{"compound": "protolysis reaction In(CH3)3(g) + CH3CH(CH3)OH(g) → In(CH3CH(CH3)O)(CH3)2(g) + CH4(g)", "method": "ωB97X-D3(BJ)", "change in entropy from reactants to products at 298 K and 1 bar [J/(mol K)]": -43.0, "change in zero-point energy on reaction [kJ mol⁻¹]": -0.2}
{"compound": "gas-phase ligand exchange Sc(N(CH3)2)3 + Zn(C2H5)2 → Sc(N(CH3)2)2(C2H5) + Zn(N(CH3)2)(C2H5)", "method": "ωB97X-D3(BJ)", "change in entropy from reactants to products at 298 K and 1 bar [J/(mol K)]": 22.2, "change in zero-point energy on reaction [kJ mol⁻¹]": -3.1}
{"compound": "gas-phase abstraction Sc(Me-amd)Cp2 + OH → Sc(CH3NC(CH3)NCH2)Cp2 + H2O", "system": "Me-amd: N,N'-dimethylacetamidinate", "method": "ωB97X-D3(BJ)", "change in entropy from reactants to products at 298 K and 1 bar [J/(mol K)]": -2.5, "change in zero-point energy on reaction [kJ mol⁻¹]": -1.3}
{"compound": "the gas-phase abstraction Co(Me-amd)2 + OH → Co(CH3NC(CH2)NCH3)(Me-amd) + H2O", "system": "Me-amd: N,N'-dimethylacetamidinate", "method": "ωB97X-D3(BJ)", "remark": "a ground state's spin is unsure", "change in entropy from reactants to products at 298 K and 1 bar [J/(mol K)]": 8.6, "change in zero-point energy on reaction [kJ mol⁻¹]": -2.7}
{"compound": "gas-phase ligand exchange Nb((CH3)3CN)(N(CH3)2)3 + SiH2I2 → Nb((CH3)3CN)(N(CH3)2)2I + SiH2IN(CH3)2", "method": "ωB97X-D3(BJ)", "change in entropy from reactants to products at 298 K and 1 bar [J/(mol K)]": 12.7, "change in zero-point energy on reaction [kJ mol⁻¹]": 4.4}
{"compound": "the gas-phase abstraction RuH2(PF3)4 + NH2 → RuH(PF3)4 + NH3", "method": "ωB97X-D3(BJ)", "change in entropy from reactants to products at 298 K and 1 bar [J/(mol K)]": 2.3, "change in zero-point energy on reaction [kJ mol⁻¹]": 17.6}
{"compound": "gas-phase addition Mo((CH3)3CN)2Cl2 + H2 → MoH((CH3)3CNH)((CH3)3CN)Cl2", "method": "ωB97X-D3(BJ)", "change in entropy from reactants to products at 298 K and 1 bar [J/(mol K)]": -115.2, "change in zero-point energy on reaction [kJ mol⁻¹]": 25.7}
{"compound": "gas-phase reaction SiCl3(CH2CH2CH3) + Si(NH2)(OSiH3)3 → SiCl2(NH2)(CH2CH2CH3) + SiCl(OSiH3)3", "system": "second reactant: a molecular model of an amino group on oxide; surface modeled: silicon oxynitride", "method": "ωB97X-D3(BJ)", "change in entropy from reactants to products at 298 K and 1 bar [J/(mol K)]": 6.3}
{"compound": "protolytic elimination of HCl from Sn(NH2)2Cl2 + NH3 to form Sn(NH2)3Cl in the gas phase", "method": "ωB97X-D3(BJ)", "change in entropy from reactants to products at 298 K and 1 bar [J/(mol K)]": -3.4, "change in zero-point energy on reaction [kJ mol⁻¹]": -9.0}
{"compound": "gas-phase abstraction Rh(EtCp)(chd) + CH3 → Rh(cyclo[CH2CHCHCHCHCH])(EtCp) + CH4", "system": "chd: 1,3-cyclohexadiene", "method": "ωB97X-D3(BJ)", "change in entropy from reactants to products at 298 K and 1 bar [J/(mol K)]": 2.7, "change in zero-point energy on reaction [kJ mol⁻¹]": 4.4}
{"compound": "the gas-phase protolysis WCl2I3 + HI → WClI4 + HCl", "method": "ωB97X-D3(BJ)", "change in entropy from reactants to products at 298 K and 1 bar [J/(mol K)]": -9.3, "change in zero-point energy on reaction [kJ mol⁻¹]": 2.0}
{"compound": "gas-phase reaction WCl5 + SiF(OSiH3)3 → WCl4F + SiCl(OSiH3)3", "system": "second reactant: a molecular model of a fluoride; surface modeled: silica", "method": "ωB97X-D3(BJ)", "change in entropy from reactants to products at 298 K and 1 bar [J/(mol K)]": 17.4}